First-principles data

Calculations on the decomposition of surface-bound MoO₂Cl to surface-bound MoOCl and O on Mo(110) already carrying 8.0 O adatoms per nm² (lateral cell area: 1.12 nm²) with harmonic transition-state theory on r2SCAN+rVV10//rev-vdW-DF2 (remark: the same calculation in rev-vdW-DF2 missed its lab check on clean surfaces' barriers; the barrier may be too high, as the path starts above the reactants' lowest state; the saddle has no imaginary mode on a rigid slab; the layer rearranges into a higher form than its reference, and a lower one may exist) yield a log10 k_b (s⁻¹ per site, unit coverages) at 300 °C of 6.7.

Calculations on the reaction SiI2N(CH3)2* → N(CH3)2* + SiI2* on Si-terminated hexagonal MoSi2(10-11) with harmonic transition-state theory on rev-vdW-DF2 (remark: this method missed its lab check on barriers; the surface itself rearranges; the barrier may be too low, as DFT didn't follow the whole path) yield a log10 k_b (s⁻¹ per site, unit coverages) at 300 °C of 6.1.

Calculations on Ti(CH₃)Cl₃(ads) + AlCl₃(ads) → Ti(CH₃)Cl₂(ads) + AlCl₄(ads) on Al-terminated γ-TiAl(110) with harmonic transition-state theory on r2SCAN+rVV10//rev-vdW-DF2 (remark: the same calculation in rev-vdW-DF2 missed its lab check on barriers; the energy of spin polarization is rev-vdW-DF2's; the slab's lower magnetic state isn't used; further bonds break past the saddle) yield a log10 k_b (s⁻¹ per site, unit coverages) at 300 °C of 12.6.

Calculations on the reaction Ru(tmm)(CO)3* + O* → Ru(CH2C(CH)CH2)(CO)3* + OH* on Ru(0001) (tmm: trimethylenemethane) with harmonic transition-state theory on rev-vdW-DF2 (remark: this method missed its lab check on barriers; a ligand is bound by another atom than usual) yield a log10 k_b (s⁻¹ per site, unit coverages) at 300 °C of -1.4.